* bare TiC(100) vs. a-SiO2, σ(OH) = 4.1 nm⁻², initial uptake of MoOCl4 with no inhibitor, precursor partial pressure 10 Pa: transition-state theory on r2SCAN+rVV10 (no better than guessing on published processes) (remark: this method missed its lab check on sticking probabilities; first steps on ideal surfaces, not a film's selectivity; one patch of a glass that a learned potential made; the slab has a lower form; this approach missed its lab check on selectivity; uptake on TiC(100) may be too high) decimal log of the ratio of uptake rates on TiC(100) and on SiO2 at 250 °C 1.2, decimal log of the ratio of uptake rates on TiC(100) and on SiO2 at 400 °C 1.8, decimal log of the ratio of uptake rates on TiC(100) and on SiO2 at 550 °C 2.3